Simulation summary

three-reactant thermal ALD of ruthenium on the Ru(0001) facet, with a RuOF$_4$ dose, then a NH$_3$ dose, then a H$_2$ dose (doses: 10 Pa for 2 s then 100 Pa for 10 s then 100 Pa for 10 s, with 5 s purges) was studied in a mean-field microkinetic model on rev-vdW-DF2 (worse than guessing on published processes) (remark: this model missed its lab check; depends on steps whose barriers are unknown; no growth of Ru; that may be false, as this functional puts deposition too far uphill), where its net Ru deposition per ALD cycle at 200 °C equals 0.00 atoms/nm² and its net Ru deposition per ALD cycle at 300 °C equals 0.043 atoms/nm².